DFT results

compound  system  method  remark  result
[Fe(C<sub>3</sub>H<sub>2</sub>O<sub>4</sub>)(H<sub>2</sub>O)<sub>4</sub>] in aqueous solution  octahedral, quintet, ligand bound by 2 carboxyl O; ligand, in any protonation state: malonate  ωB97M-V/SMD//B3LYP-D4 with no outer waters  -  Fe charge in Knizia's intrinsic atomic orbital scheme 1.42 e; intrinsic atomic orbital charge on the malonate ligand -1.74 e; average H2O ligand charge (IAO) 0.08 e; most positive IAO partial charge among the hydrogen atoms 0.432 e; integrated spin density on Fe 3.78
monoanion [Fe(C<sub>6</sub>H<sub>5</sub>O<sub>7</sub>)(OH)(H<sub>2</sub>O)<sub>2</sub>]⁻ in water solution  octahedral, sextet, ligand bound by 1 alcohol O and 2 carboxyl O, protonated at carboxyl O; ligand, in any protonation state: citrate  ωB97M-V/SMD//B3LYP-D4 with no outer waters  -  Fe charge in Knizia's intrinsic atomic orbital scheme 1.87 e; intrinsic atomic orbital charge on the citrate ligand -2.39 e; q<sub>IAO</sub>(OH ligand) -0.66 e; average H2O ligand charge (IAO) 0.09 e; most positive IAO partial charge among the hydrogen atoms 0.435 e; integrated spin density on Fe 4.28
dication [Fe(C<sub>6</sub>H<sub>5</sub>O)(H<sub>2</sub>O)<sub>5</sub>]²⁺ in water  octahedral, sextet, ligand bound by 1 phenolic O; ligand, in any protonation state: phenolate  ωB97M-V/SMD//B3LYP-D4 with no outer waters  a ligand is largely a radical, so the oxidation state is only formal  Fe charge in Knizia's intrinsic atomic orbital scheme 1.73 e; intrinsic atomic orbital charge on the phenolate ligand -0.28 e; average H2O ligand charge (IAO) 0.11 e; most positive IAO partial charge among the hydrogen atoms 0.442 e; integrated spin density on Fe 4.11
monoanion [FeF<sub>3</sub>(H<sub>2</sub>O)<sub>2</sub>]⁻ in water solution  trigonal bipyramidal, quintet  ωB97M-V/SMD//B3LYP-D4 with no outer waters  -  Fe charge in Knizia's intrinsic atomic orbital scheme 1.43 e; mean partial charge per fluorine ligand in the intrinsic atomic orbital basis -0.85 e; average H2O ligand charge (IAO) 0.06 e; most positive IAO partial charge among the hydrogen atoms 0.424 e; integrated spin density on Fe 3.76
aqueous [Fe(NH<sub>3</sub>)<sub>3</sub>(OH)(H<sub>2</sub>O)]⁺ ion  trigonal bipyramidal, quintet  ωB97M-V/SMD//B3LYP-D4 with no outer waters  -  Fe charge in Knizia's intrinsic atomic orbital scheme 1.36 e; mean IAO partial charge per coordinated ammonia molecule 0.12 e; q<sub>IAO</sub>(OH ligand) -0.77 e; aqua ligand charge (IAO) 0.06 e; most positive IAO partial charge among the hydrogen atoms 0.424 e; integrated spin density on Fe 3.75
monoanion [Fe(C<sub>6</sub>H<sub>4</sub>O<sub>2</sub>)<sub>2</sub>(H<sub>2</sub>O)<sub>2</sub>]⁻ in water solution  distorted octahedral, sextet, ligand bound by 4 phenolic O; ligand, in any protonation state: catecholate  ωB97M-V/SMD//B3LYP-D4 with no outer waters  -  Fe charge in Knizia's intrinsic atomic orbital scheme 1.82 e; mean intrinsic atomic orbital charge per catecholate ligand -1.49 e; average H2O ligand charge (IAO) 0.08 e; most positive IAO partial charge among the hydrogen atoms 0.432 e; integrated spin density on Fe 4.24
aqueous [FeF4]²⁻  distorted tetrahedral, quintet  ωB97M-V/SMD//B3LYP-D4 with no outer waters  -  Fe charge in Knizia's intrinsic atomic orbital scheme 1.42 e; mean partial charge per fluorine ligand in the intrinsic atomic orbital basis -0.85 e; integrated spin density on Fe 3.75
[FeF<sub>5</sub>(H<sub>2</sub>O)]²⁻ in aqueous solution  sextet state, octahedral geometry  ωB97M-V/SMD//B3LYP-D4 with no outer waters  -  Fe charge in Knizia's intrinsic atomic orbital scheme 1.98 e; mean partial charge per fluorine ligand in the intrinsic atomic orbital basis -0.81 e; aqua ligand charge (IAO) 0.05 e; most positive IAO partial charge among the hydrogen atoms 0.422 e; integrated spin density on Fe 4.37
dication [Fe(C<sub>3</sub>H<sub>4</sub>N<sub>2</sub>)(OH)(H<sub>2</sub>O)<sub>4</sub>]²⁺ in water  octahedral, sextet, ligand bound by 1 ring N, protonated at ring N; ligand, in any protonation state: imidazole  ωB97M-V/SMD//B3LYP-D4 with no outer waters  -  Fe charge in Knizia's intrinsic atomic orbital scheme 1.89 e; intrinsic atomic orbital charge on the imidazole ligand 0.20 e; average H2O ligand charge (IAO) 0.12 e; q<sub>IAO</sub>(OH ligand) -0.55 e; most positive IAO partial charge among the hydrogen atoms 0.447 e; integrated spin density on Fe 4.30
aqueous [Fe(C2F3O2)(H2O)5]²⁺  octahedral, sextet, ligand bound by 1 carboxyl O; ligand, in any protonation state: trifluoroacetate  ωB97M-V/SMD//B3LYP-D4 with no outer waters  -  Fe charge in Knizia's intrinsic atomic orbital scheme 1.99 e; intrinsic atomic orbital charge on the trifluoroacetate ligand -0.68 e; average H2O ligand charge (IAO) 0.14 e; most positive IAO partial charge among the hydrogen atoms 0.457 e; integrated spin density on Fe 4.39
dication [Fe(C<sub>5</sub>H<sub>9</sub>NO<sub>2</sub>)(OH)(H<sub>2</sub>O)<sub>4</sub>]²⁺ in water  octahedral, sextet, ligand bound by 1 carboxyl O, protonated at amine N; ligand, in any protonation state: L-prolinate  ωB97M-V/SMD//B3LYP-D4 with no outer waters  -  Fe charge in Knizia's intrinsic atomic orbital scheme 1.90 e; intrinsic atomic orbital charge on the L-prolinate ligand 0.29 e; q<sub>IAO</sub>(OH ligand) -0.57 e; average H2O ligand charge (IAO) 0.09 e; most positive IAO partial charge among the hydrogen atoms 0.446 e; integrated spin density on Fe 4.30
aqueous [Fe(OH)<sub>2</sub>(H<sub>2</sub>O)<sub>4</sub>]⁺ ion  distorted octahedral, sextet  ωB97M-V/SMD//B3LYP-D4 with no outer waters  -  Fe charge in Knizia's intrinsic atomic orbital scheme 1.86 e; mean IAO fragment charge per hydroxido ligand -0.63 e; average H2O ligand charge (IAO) 0.10 e; most positive IAO partial charge among the hydrogen atoms 0.439 e; integrated spin density on Fe 4.26
dication [Fe(CN)(H<sub>2</sub>O)<sub>5</sub>]²⁺ in water  octahedral, sextet, ligand bound by 1 C; ligand, in any protonation state: cyanide  ωB97M-V/SMD//B3LYP-D4 with no outer waters  -  Fe charge in Knizia's intrinsic atomic orbital scheme 1.95 e; q<sub>IAO</sub>(CN ligand) -0.70 e; average H2O ligand charge (IAO) 0.15 e; most positive IAO partial charge among the hydrogen atoms 0.457 e; integrated spin density on Fe 4.39
aqueous [Fe(C<sub>4</sub>H<sub>5</sub>NO<sub>4</sub>)(H<sub>2</sub>O)<sub>3</sub>]⁺ ion  octahedral, sextet, ligand bound by 1 amine N and 2 carboxyl O; ligand, in any protonation state: iminodiacetate  ωB97M-V/SMD//B3LYP-D4 with no outer waters  -  Fe charge in Knizia's intrinsic atomic orbital scheme 1.92 e; intrinsic atomic orbital charge on the iminodiacetate ligand -1.29 e; average H2O ligand charge (IAO) 0.13 e; most positive IAO partial charge among the hydrogen atoms 0.451 e; integrated spin density on Fe 4.32
aqueous [Fe(C<sub>2</sub>H<sub>2</sub>N<sub>3</sub>)(H<sub>2</sub>O)<sub>5</sub>]⁺ ion  octahedral, quintet, ligand bound by 1 ring N; ligand, in any protonation state: 1,2,4-triazole  ωB97M-V/SMD//B3LYP-D4 with no outer waters  -  Fe charge in Knizia's intrinsic atomic orbital scheme 1.42 e; intrinsic atomic orbital charge on the 1,2,4-triazole ligand -0.76 e; average H2O ligand charge (IAO) 0.07 e; most positive IAO partial charge among the hydrogen atoms 0.434 e; integrated spin density on Fe 3.79
[Fe(C<sub>6</sub>H<sub>5</sub>O<sub>7</sub>)(H<sub>2</sub>O)<sub>3</sub>] in aqueous solution  octahedral, sextet, ligand bound by 1 alcohol O and 2 carboxyl O, protonated at carboxyl O; ligand, in any protonation state: citrate  ωB97M-V/SMD//B3LYP-D4 with no outer waters  -  Fe charge in Knizia's intrinsic atomic orbital scheme 1.90 e; intrinsic atomic orbital charge on the citrate ligand -2.23 e; average H2O ligand charge (IAO) 0.11 e; most positive IAO partial charge among the hydrogen atoms 0.445 e; integrated spin density on Fe 4.30
aqueous [FeF(OH)(H2O)4]⁺  octahedral, sextet  ωB97M-V/SMD//B3LYP-D4 with no outer waters  -  Fe charge in Knizia's intrinsic atomic orbital scheme 1.91 e; IAO charge on the F ligand -0.73 e; average H2O ligand charge (IAO) 0.11 e; q<sub>IAO</sub>(OH ligand) -0.60 e; most positive IAO partial charge among the hydrogen atoms 0.442 e; integrated spin density on Fe 4.30
aqueous [Fe(C<sub>2</sub>H<sub>4</sub>NO<sub>2</sub>)(OH)(H<sub>2</sub>O)<sub>3</sub>]⁺ ion  octahedral, sextet, ligand bound by 1 amine N and 1 carboxyl O; ligand, in any protonation state: glycinate  ωB97M-V/SMD//B3LYP-D4 with no outer waters  -  Fe charge in Knizia's intrinsic atomic orbital scheme 1.89 e; intrinsic atomic orbital charge on the glycinate ligand -0.63 e; average H2O ligand charge (IAO) 0.11 e; q<sub>IAO</sub>(OH ligand) -0.60 e; most positive IAO partial charge among the hydrogen atoms 0.445 e; integrated spin density on Fe 4.30
aqueous [Fe(H3SiO4)2(H2O)4]⁺  octahedral, sextet, ligand bound by 2 O, protonated at O ×6; ligand, in any protonation state: silicate  ωB97M-V/SMD//B3LYP-D4 with no outer waters  -  Fe charge in Knizia's intrinsic atomic orbital scheme 1.92 e; avg. IAO charge on a bound H<sub>3</sub>SiO<sub>4</sub> ligand -0.61 e; average H2O ligand charge (IAO) 0.08 e; most positive IAO partial charge among the hydrogen atoms 0.442 e; integrated spin density on Fe 4.31
dication [Fe(NO<sub>2</sub>)(H<sub>2</sub>O)<sub>5</sub>]²⁺ in water  pentagonal bipyramidal, sextet, ligand bound by 2 O; ligand, in any protonation state: nitrite  ωB97M-V/SMD//B3LYP-D4 with no outer waters  -  Fe charge in Knizia's intrinsic atomic orbital scheme 1.92 e; q<sub>IAO</sub>(NO<sub>2</sub> ligand) -0.63 e; average H2O ligand charge (IAO) 0.14 e; most positive IAO partial charge among the hydrogen atoms 0.457 e; integrated spin density on Fe 4.36